First-principles data

Li5MoO5 in C2/m, monoclinic, (11-1) facet by r2SCAN meta-GGA (remark: may be polar) -> surface energy 0.93 J/m2
CoGa3 in P42/mnm, tetragonal, (101) facet, no spin by r2SCAN meta-GGA -> surface energy 1.20 J/m2
Al5C3N in P63/mmc, hexagonal, (10-10) facet by r2SCAN meta-GGA -> surface energy 1.76 J/m2
Li3ZnAl2 in P21/m, monoclinic, (001) facet by r2SCAN meta-GGA -> surface energy 0.88 J/m2
Zr5O2 in C2/c, monoclinic, (510) facet by r2SCAN meta-GGA -> surface energy 1.74 J/m2
Al2SiSe in I-42d, tetragonal, (103) facet by r2SCAN+rVV10 -> surface energy 1.00 J/m2
Fe6Zn2C in P4/mmm, tetragonal, (001) facet by r2SCAN meta-GGA -> surface energy 1.67 J/m2
LiSr4In3 in R-3m, rhombohedral, (01-15) facet by r2SCAN+rVV10 -> surface energy 0.69 J/m2
Mg3Ir2P2 in Cmcm, orthorhombic, (021) facet by r2SCAN meta-GGA -> surface energy 1.22 J/m2
CdSnGeAsP in P1, triclinic, (100) facet by r2SCAN meta-GGA (remark: perhaps lowered by a distortion) -> surface energy 0.65 J/m2
Tm3CrO6 in R-3, rhombohedral, (21-31) facet by r2SCAN meta-GGA (remark: may be polar) -> surface energy 1.55 J/m2
Hg2CdTe2S in Imm2, (132) surface by r2SCAN+rVV10 -> surface energy 0.32 J/m2
Na6SnBr8 in Fm-3m, cubic, (311) facet by r2SCAN meta-GGA -> surface energy 0.26 J/m2
Mo3Ir in Pm-3n, cubic, (221) facet by DFT (PBEsol) -> surface energy 3.24 J/m2
Ca2BiO4 in Pbam, orthorhombic, (130) facet by r2SCAN+rVV10 -> surface energy 0.73 J/m2
HoNiIn5 in P4/mmm, tetragonal, (001) facet, no spin by r2SCAN+rVV10 -> surface energy 1.08 J/m2